Calculated properties

## C at the Σ3 (112)[1-10] symmetric tilt grain boundary (coherent twin) in bcc W, interstitial solute, 1.36×10¹⁴ atoms/cm²
PBEsol + spin-orbit coupling + Landauer transport results
remark: the same calculation in r2SCAN missed its lab check on pure metals' clean boundaries; may not be converged
specific resistance added to the clean boundary's: -0.020 fΩ m²
specific resistance: 1.17 fΩ m²
mean electron reflection probability: 47.9 %
Landauer conductance per area: 0.4077 ×10¹⁵ S/m²

## C-for-Si substitution at the (111) twin boundary of MnP-structure NiSi, solute coverage 2.63 atoms/nm²
LAK + Landauer transport results
remark: the same calculation in r2SCAN missed its lab check on pure metals' clean boundaries; the functionals differ widely on the added resistance; may not be converged
specific resistance added to the clean boundary's: 0.070 fΩ m²
specific resistance: 1.70 fΩ m²
mean electron reflection probability: 50.7 %
Landauer conductance per area: 0.2992 ×10¹⁵ S/m²

## Σ9 (221) symmetric tilt grain boundary about the [1-10] axis in CsCl-type NiAl with Mn in place of Ni, solute coverage 1.35 atoms/nm²
LDA + Landauer transport results
remark: the same calculation in r2SCAN missed its lab check on pure metals' clean boundaries; a lower structure may exist; what a magnetic solute adds depends strongly on the functional; may not be converged
specific resistance added to the clean boundary's: 0.020 fΩ m²
specific resistance: 1.06 fΩ m²
mean electron reflection probability: 53.0 %
Landauer conductance per area: 0.5015 ×10¹⁵ S/m²

## Cl at the Σ3(111)[1-10] symmetric tilt CTB of fcc Rh, Rh-site substitution, solute areal density 5.33 nm⁻²
r2SCAN + Landauer transport results
remark: this method missed its lab check on pure metals' clean boundaries; may not be converged
specific resistance added to the clean boundary's: 0.292 fΩ m²
specific resistance: 0.366 fΩ m²
mean electron reflection probability: 44.8 %
Landauer conductance per area: 1.225 ×10¹⁵ S/m²

## Cl at the (10-13)[1-210] symmetric tilt grain boundary in hcp Ru, substituting for Ru, 4.5 solute atoms per nm²
r2SCAN + Landauer transport results
remark: this method missed its lab check on pure metals' clean boundaries; may not be converged
specific resistance added to the clean boundary's: 0.289 fΩ m²
specific resistance: 0.607 fΩ m²
mean electron reflection probability: 51.7 %
Landauer conductance per area: 0.8509 ×10¹⁵ S/m²

## Mg at the Σ11 (332)[1-10] symmetric tilt grain boundary in fcc Al, substituting for Al, 0.89 solute atoms per nm²
PBEsol + Landauer transport results
remark: the same calculation in r2SCAN missed its lab check on pure metals' clean boundaries; may not be converged
specific resistance added to the clean boundary's: 0.002 fΩ m²
specific resistance: 0.313 fΩ m²
mean electron reflection probability: 31.4 %
Landauer conductance per area: 1.004 ×10¹⁵ S/m²

## F solute at the Σ9 (114)[1-10] STGB in fcc Ir, Ir-site substitution, solute areal density 3.19 nm⁻²
PBEsol + Landauer transport results
remark: the same calculation in r2SCAN missed its lab check on pure metals' clean boundaries; a lower structure may exist; may not be converged
specific resistance added to the clean boundary's: 0.176 fΩ m²
specific resistance: 0.719 fΩ m²
mean electron reflection probability: 59.7 %
Landauer conductance per area: 0.8309 ×10¹⁵ S/m²

## (211) twin boundary in θ-CuAl2 with Zn at the Al site, solute coverage 2.71 atoms/nm²
r2SCAN + Landauer transport results
remark: this method missed its lab check on pure metals' clean boundaries; may include another fault beside the boundary; may not be converged
specific resistance added to the clean boundary's: 0.079 fΩ m²
specific resistance: 0.993 fΩ m²
mean electron reflection probability: 48.6 %
Landauer conductance per area: 0.4891 ×10¹⁵ S/m²

## C substituting for Si at the Σ9 (221)[1-10] symmetric tilt grain boundary in fluorite CoSi2, 2.36 solute atoms per nm²
PBEsol + Landauer transport results
remark: the same calculation in r2SCAN missed its lab check on pure metals' clean boundaries; may not be converged
specific resistance added to the clean boundary's: 0.53 fΩ m²
specific resistance: 2.43 fΩ m²
mean electron reflection probability: 66.5 %
Landauer conductance per area: 0.2743 ×10¹⁵ S/m²